{"compound": "HT-TiPtGe", "space_group": "No. 62", "system": "+4.5% [001]/[100] shear strain", "method": "r2SCAN", "remark": "doubtful: the average over energy may be far from the value at the Fermi level itself, and can even change the other way", "electronic DOS in a window of about ±0.4 eV centered on the Fermi energy [states/eV per atom]": 0.407}
{"compound": "Ti6W5Al", "space_group": "Immm", "method": "r2SCAN", "electronic DOS in a window of about ±0.4 eV centered on the Fermi energy [states/eV per atom]": 1.074}
{"compound": "orthorhombic Cu2CoS3", "space_group": "No. 59", "method": "PBEsol", "electronic DOS in a window of about ±0.4 eV centered on the Fermi energy [states/eV per atom]": 0.666}
{"compound": "rhombohedral Cd6SnSSe6", "space_group": "No. 160", "method": "PBEsol", "electronic DOS in a window of about ±0.4 eV centered on the Fermi energy [states/eV per atom]": 0.122, "modulus of rigidity (Hill average) [GPa]": 30.87, "Hill-averaged Young's modulus [GPa]": 80.79, "C11 [GPa]": 109.5, "C12 [GPa]": 49.20, "C13 [GPa]": 52.34}
{"compound": "Pb4GeSi7", "space_group": "P3m1", "method": "TASK", "remark": "doubtful: the cell's symmetry or starting geometry may have kept it from a lower structure", "electronic DOS in a window of about ±0.4 eV centered on the Fermi energy [states/eV per atom]": 0.360}
{"compound": "Ti7Ni6", "space_group": "R-3m", "system": "+0.75% biaxial strain in the (0001) plane", "method": "r2SCAN", "electronic DOS in a window of about ±0.4 eV centered on the Fermi energy [states/eV per atom]": 1.174, "strain energy per atom [meV atom⁻¹]": 1.425, "mean biaxial stress (tension positive) [GPa]": 2.098}
{"compound": "hexagonal MoGa2", "space_group": "No. 180", "system": "-1.5% (0001) biaxial strain", "method": "r2SCAN", "electronic DOS in a window of about ±0.4 eV centered on the Fermi energy [states/eV per atom]": 0.388, "strain energy per atom [meV atom⁻¹]": 9.427, "mean biaxial stress (tension positive) [GPa]": -5.446}
{"compound": "CaMgW4O10", "space_group": "Amm2", "method": "vdW-DF-cx", "electronic DOS in a window of about ±0.4 eV centered on the Fermi energy [states/eV per atom]": 0.486}
{"compound": "Y6Au4AlGa", "space_group": "Cmmm", "method": "HSE06", "electronic DOS in a window of about ±0.4 eV centered on the Fermi energy [states/eV per atom]": 0.422}
{"compound": "trigonal Hf2Zr2C2SeS", "space_group": "No. 156", "system": "ordered P3m1 structure with 5% unlike-atom pairs", "method": "LDA", "electronic DOS in a window of about ±0.4 eV centered on the Fermi energy [states/eV per atom]": 0.214}
{"compound": "USbBi", "space_group": "P4/nmm", "system": "+2.4% biaxial strain in the (001) plane", "method": "HISS", "electronic DOS in a window of about ±0.4 eV centered on the Fermi energy [states/eV per atom]": 0.309, "max. atomic spin moment ms [Bohr magnetons]": 2.066}
{"compound": "orthorhombic La2Co2NiPt", "space_group": "No. 44", "method": "PBEsol", "electronic DOS in a window of about ±0.4 eV centered on the Fermi energy [states/eV per atom]": 0.864, "spin polarisation in the vicinity of the Fermi level [%]": -15.40, "max. atomic spin moment ms [Bohr magnetons]": 0.439, "total energy minus that of the Pmma configuration in which 0% of pairs are unlike [meV atom⁻¹]": -50.31}